formula, space group, case, method, "near-Fermi-level density of states (DOS, window half-width ≈ 0.4 eV) [states/eV per atom]"
Ag5SnSe6, C2/m, "neutral Se-on-Ag antisite (site 3 of 3), 36-atom cell", BLYP, 0.410
As4Ca2Cu3Mg, "C222, #21", -, DFT-HSE06, 0.084
beta-SiZr, -, "Cd-for-Zr substitution, with 8.33% cadmium", DFT-HSE06, 0.309
Cu3AsS4, I-42m, "Ge substituting for As, 1 in 4", DFT (LDA), 0.311